DFT results

Q: What does HSE06 hybrid DFT give for a complex of Ge incorporated on the Si sublattice and a vacancy on the O sublattice in low quartz (SiO2) (ground-state configuration in each charge state) (remark: not checked against measurements)?
A: The change in formation energy at a hydrostatic volume change of -1.5% (charge 0) is -26 meV, the change in formation energy at a hydrostatic volume change of +1.5% (charge 0) is 28 meV, the change in formation energy at -2% biaxial strain in the (001) plane (charge 0) is -65 meV, the change in formation energy at +2% biaxial strain in the (001) plane (charge 0) is 72 meV, the change in formation energy at -1% strain under uniaxial stress along [100] in the most favourable orientation (charge 0) is -38 meV and the change in formation energy at +1% strain under uniaxial stress along [100] in the most favourable orientation (charge 0) is 0 meV.

Q: What does HSE06 hybrid DFT give for a complex of antisite C on the Si sublattice and P incorporated on the Si sublattice in 4H-SiC (ground-state configuration in each charge state) (remark: not checked against measurements)?
A: The change in formation energy at a hydrostatic volume change of -1.5% (charge +1, Fermi level at the valence band top) is -279 meV, the change in formation energy at a hydrostatic volume change of +1.5% (charge +1, Fermi level at the valence band top) is 270 meV, the change in formation energy at -2% biaxial strain in the (001) plane (charge +1, Fermi level at the valence band top) is -623 meV, the change in formation energy at +2% biaxial strain in the (001) plane (charge +1, Fermi level at the valence band top) is 721 meV, the change in formation energy at -1% strain under uniaxial stress along [100] in the most favourable orientation (charge +1, Fermi level at the valence band top) is -77 meV and the change in formation energy at +1% strain under uniaxial stress along [100] in the most favourable orientation (charge +1, Fermi level at the valence band top) is 159 meV.

Q: What does HSE06 hybrid DFT give for a complex of Mg on a lattice site and O on a lattice site in cubic C (space group Fd-3m) (ground-state configuration in each charge state) (remark: the spin is unsure)?
A: The change in formation energy at a hydrostatic volume change of -1.5% (charge 0) is 529 meV, the change in formation energy at a hydrostatic volume change of +1.5% (charge 0) is -523 meV, the change in formation energy at -2% biaxial strain in the (001) plane in the most favourable orientation (charge 0) is 927 meV and the change in formation energy at -1% strain under uniaxial stress along [110] in the most favourable orientation (charge 0) is 189 meV.

Task: estimate the HSE06 hybrid DFT result for Ag incorporated on the In sublattice in InP (ground-state configuration in each charge state).
Answer: change in formation energy at a hydrostatic volume change of -1.5% (charge -1, Fermi level at the valence band top) -33 meV, change in formation energy at a hydrostatic volume change of +1.5% (charge -1, Fermi level at the valence band top) 29 meV, change in formation energy at -2% biaxial strain in the (001) plane in the most favourable orientation (charge -1, Fermi level at the valence band top) -192 meV, change in formation energy at +2% biaxial strain in the (001) plane in the most favourable orientation (charge -1, Fermi level at the valence band top) -199 meV, change in formation energy at -1% strain under uniaxial stress along [110] in the most favourable orientation (charge -1, Fermi level at the valence band top) -108 meV and change in formation energy at +1% strain under uniaxial stress along [110] in the most favourable orientation (charge -1, Fermi level at the valence band top) -46 meV

Q: What does HSE06 hybrid DFT give for a complex of Mg incorporated on the Ga sublattice and a vacancy on the As sublattice in GaAs (ground-state configuration in each charge state)?
A: The change in formation energy at a hydrostatic volume change of -1.5% (charge 0) is -67 meV, the change in formation energy at a hydrostatic volume change of +1.5% (charge 0) is 42 meV, the change in formation energy at -2% biaxial strain in the (001) plane in the most favourable orientation (charge 0) is -144 meV, the change in formation energy at +2% biaxial strain in the (001) plane in the most favourable orientation (charge 0) is 15 meV, the change in formation energy at -1% strain under uniaxial stress along [110] in the most favourable orientation (charge 0) is -57 meV and the change in formation energy at +1% strain under uniaxial stress along [110] in the most favourable orientation (charge 0) is -17 meV.

Q: What does HSE06 hybrid DFT give for a complex of F incorporated on the O sublattice and a vacancy on the La sublattice in rhombohedral perovskite AlLaO3 (ground-state configuration in each charge state) (remark: rough, as the host's stress is far from linear; the supercell may bias an open shell's anisotropy; not checked against measurements)?
A: The change in formation energy at a hydrostatic volume change of -1.5% (charge -1, Fermi level at the valence band top) is -11 meV, the change in formation energy at a hydrostatic volume change of +1.5% (charge -1, Fermi level at the valence band top) is 3 meV, the change in formation energy at +2% biaxial strain in the (001) plane (charge -1, Fermi level at the valence band top) is -73 meV and the change in formation energy at -1% strain under uniaxial stress along [100] in the most favourable orientation (charge -1, Fermi level at the valence band top) is -95 meV.

Q: What does HSE06 hybrid DFT give for Ag on Zn's site in zinc-blende ZnSe (space group F-43m) (in its lowest form at each charge) (remark: not checked against measurements)?
A: The change in formation energy at a hydrostatic volume change of -1.5% (charge 0) is 39 meV, the change in formation energy at a hydrostatic volume change of +1.5% (charge 0) is -38 meV, the change in formation energy at -2% biaxial strain in the (001) plane in the most favourable orientation (charge 0) is -17 meV, the change in formation energy at +2% biaxial strain in the (001) plane in the most favourable orientation (charge 0) is -141 meV, the change in formation energy at -1% strain under uniaxial stress along [110] in the most favourable orientation (charge 0) is -24 meV and the change in formation energy at +1% strain under uniaxial stress along [110] in the most favourable orientation (charge 0) is -36 meV.

Task: estimate the HSE06 hybrid DFT result for In on As's site in CuAu-I ordered InGaAs2 (space group P-4m2) (an ordered alloy, in its lowest form at each charge) (remark: not checked against measurements).
Answer: change in formation energy at a hydrostatic volume change of -1.5% (charge 0) 64 meV, change in formation energy at a hydrostatic volume change of +1.5% (charge 0) -68 meV, change in formation energy at -2% biaxial strain in the (001) plane (charge 0) -121 meV, change in formation energy at +2% biaxial strain in the (001) plane (charge 0) 56 meV, change in formation energy at -1% strain under uniaxial stress along [100] of the tetragonal cell in the most favourable orientation (charge 0) -126 meV and change in formation energy at +1% strain under uniaxial stress along [100] of the tetragonal cell in the most favourable orientation (charge 0) -73 meV

Task: estimate the HSE06 hybrid DFT result for Li on Zn's site next to S on O's site in wurtzite ZnO (space group P63mc) (in its lowest form at each charge) (remark: not checked against measurements).
Answer: change in formation energy at a hydrostatic volume change of -1.5% (charge -1, Fermi level at the valence band top) 104 meV, change in formation energy at a hydrostatic volume change of +1.5% (charge -1, Fermi level at the valence band top) -108 meV, change in formation energy at -2% biaxial strain in the (001) plane (charge -1, Fermi level at the valence band top) 120 meV, change in formation energy at +2% biaxial strain in the (001) plane (charge -1, Fermi level at the valence band top) -148 meV, change in formation energy at -1% strain under uniaxial stress along [100] in the most favourable orientation (charge -1, Fermi level at the valence band top) -6 meV and change in formation energy at +1% strain under uniaxial stress along [100] in the most favourable orientation (charge -1, Fermi level at the valence band top) -39 meV

Task: estimate the HSE06 hybrid DFT result for a complex of C incorporated on the O sublattice and Ca incorporated on the Ga sublattice in monoclinic Ga2O3 (ground-state configuration in each charge state) (remark: the supercell may bias an open shell's anisotropy; not checked against measurements).
Answer: change in formation energy at a hydrostatic volume change of -1.5% (charge 0) 238 meV, change in formation energy at a hydrostatic volume change of +1.5% (charge 0) -242 meV, change in formation energy at -2% biaxial strain in the (001) plane (charge 0) 414 meV, change in formation energy at +2% biaxial strain in the (001) plane (charge 0) -421 meV, change in formation energy at -1% strain under uniaxial stress along [100] (charge 0) 15 meV and change in formation energy at +1% strain under uniaxial stress along [100] (charge 0) -11 meV

Task: estimate the HSE06 hybrid DFT result for a complex of C incorporated on the Si sublattice and C incorporated on the Si sublattice in beta-Si3N4 (ground-state configuration in each charge state) (remark: not checked against measurements).
Answer: change in formation energy at a hydrostatic volume change of -1.5% (charge -2, Fermi level at the valence band top) -200 meV, change in formation energy at a hydrostatic volume change of +1.5% (charge -2, Fermi level at the valence band top) 178 meV, change in formation energy at -2% biaxial strain in the (001) plane (charge -2, Fermi level at the valence band top) -811 meV, change in formation energy at +2% biaxial strain in the (001) plane (charge -2, Fermi level at the valence band top) 653 meV, change in formation energy at -1% strain under uniaxial stress along [100] in the most favourable orientation (charge -2, Fermi level at the valence band top) -230 meV and change in formation energy at +1% strain under uniaxial stress along [100] in the most favourable orientation (charge -2, Fermi level at the valence band top) 32 meV

Q: What does HSE06 hybrid DFT give for a complex of S incorporated on the P sublattice and a vacancy on the Ga sublattice in GaP (ground-state configuration in each charge state) (remark: not checked against measurements)?
A: The change in formation energy at a hydrostatic volume change of -1.5% (charge -2, Fermi level at the valence band top) is -104 meV, the change in formation energy at a hydrostatic volume change of +1.5% (charge -2, Fermi level at the valence band top) is 84 meV, the change in formation energy at -2% biaxial strain in the (001) plane in the most favourable orientation (charge -2, Fermi level at the valence band top) is -353 meV, the change in formation energy at +2% biaxial strain in the (001) plane in the most favourable orientation (charge -2, Fermi level at the valence band top) is -178 meV, the change in formation energy at -1% strain under uniaxial stress along [110] in the most favourable orientation (charge -2, Fermi level at the valence band top) is -164 meV and the change in formation energy at +1% strain under uniaxial stress along [110] in the most favourable orientation (charge -2, Fermi level at the valence band top) is -42 meV.